{"formula": "SrAg2ScF8 (strontium silver scandium fluoride)", "sg": "P-1, No. 2", "xc": "DFT (r2SCAN)", "calculated Eg (direct) [eV]": 0.30}
{"formula": "CaNi5P3", "sg": "Cmcm", "xc": "DFT (r2SCAN)", "Drude plasma energy ħΩ_p [eV]": 2.53, "RMS Fermi velocity [×10⁵ m/s]": 2.69, "product of electrical resistivity ρ and carrier mean free path λ [×10⁻¹⁶ Ω m²]": 22.5, "minimum plasma energy ħω_p [eV]": 2.18, "ωp,max [eV]": 3.09, "ρλ along the most favorable axis [×10⁻¹⁶ Ω m²]": 16.6}
{"formula": "PdPtBr5 (palladium platinum bromide)", "sg": "C2/m, No. 12", "xc": "r2SCAN+rVV10", "Pd–Br nearest-neighbor distance [angstrom]": 2.45, "Pt–Br nearest-neighbor distance [angstrom]": 2.47}
{"formula": "CuSbOS", "sg": "P4/nmm, No. 129", "xc": "DFT (r2SCAN)", "calculated Eg (direct) [eV]": 0.81, "calculated Eg (with SOC) [eV]": 0.43}
{"formula": "W2NiB2", "sg": "Immm", "xc": "DFT (r2SCAN)", "formation energy from the elements [eV per atom]": -0.5}
{"formula": "TlNpF5 (thallium neptunium fluoride)", "sg": "Immm, No. 71", "xc": "r2SCAN shifted to the HSE06 gap", "refractive index along the a axis at 589 nm": 1.48, "RI at 589 nm (along b)": 1.51, "c-axis refractive index at 589 nm": 1.53}
{"formula": "FrHgPo", "sg": "Immm, No. 71", "xc": "r2SCAN with spin–orbit coupling", "electronic band gap at the r2SCAN+SOC level [eV]": 0.00}
{"formula": "Y2CoO5 (yttrium cobalt oxide)", "sg": "Pnma, No. 62", "xc": "r2SCAN+U", "total magnetic moment per atom [μ_B/atom]": 0.4}
{"formula": "C11H6Li2N6O", "sg": "Ima2, No. 46", "xc": "r2SCAN+rVV10 shifted to the HSE06 gap", "refractive index along the a axis at 589 nm": 1.76, "RI at 589 nm (along b)": 1.70, "c-axis refractive index at 589 nm": 1.56}
{"formula": "TiPtCuGa", "sg": "F-43m", "xc": "DFT (r2SCAN)", "Ti-3d N(EF) per eV per Ti atom": 0.69, "Pt-5d N(EF) per eV per Pt atom": 0.15, "Cu-3d N(EF) per eV per Cu atom": 0.12, "Ga-4s N(EF) per eV per Ga atom": 0.007, "Ga-4p N(EF) per eV per Ga atom": 0.14}
{"formula": "Pb7V4O8F18", "sg": "P2_1/c, No. 14", "xc": "DFT (r2SCAN)", "a-axis hole mass mh,a [mₑ]": 1.9, "hole effective mass along b [mₑ]": 32}
{"formula": "intermetallic Ba2Pd3Sn", "sg": "R-3m, No. 166", "xc": "DFT (r2SCAN)", "reflectance (λ = 450 nm) [%]": 42, "reflectance (λ = 550 nm) [%]": 43, "reflectance (λ = 633 nm) [%]": 46, "reflectance (λ = 650 nm) [%]": 48}
{"formula": "Fr3KH4 (francium potassium hydride)", "sg": "Cmmm, No. 65", "xc": "r2SCAN+rVV10 shifted to the HSE06 gap", "refractive index along the a axis at 589 nm": 1.85, "RI at 589 nm (along b)": 1.84, "c-axis refractive index at 589 nm": 1.85}
{"formula": "Rb2CoSe2", "sg": "Ibam", "xc": "r2SCAN+rVV10", "B0 [GPa]": 25}
{"formula": "Ba3RhC4", "sg": "C2/m", "xc": "DFT (r2SCAN)", "second-order elastic constant C11 [GPa]": 114, "second-order elastic constant C12 [GPa]": 13.7, "second-order elastic constant C13 [GPa]": 43.9, "second-order elastic constant C22 [GPa]": 75.2, "second-order elastic constant C23 [GPa]": 28.2, "second-order elastic constant C33 [GPa]": 69.1}
{"formula": "CdMnH2F8", "sg": "C2/m, No. 12", "xc": "r2SCAN+U+rVV10", "electron effective mass along [001] [mₑ]": 3.2, "electron effective mass along b [mₑ]": 4.2}